compound  symmetry  system  functional  remark  E_vac − E_VBM at the G0W0 level [eV]  E_vac − E_CBM (G_0W_0) [eV]  G0W0 driving force for photocatalytic hydrogen evolution at pH 7 [eV]  hole driving force for water oxidation (G0W0, pH 7) [eV]  G0W0 limiting driving force for water splitting at pH 7 [eV]
orthorhombic ErBiO₃(1 1 0)  Ibca  against: water  band alignment in G0W0 (on r²SCAN's bands)  4f levels left out  5.62  2.00  2.02  0.37  0.37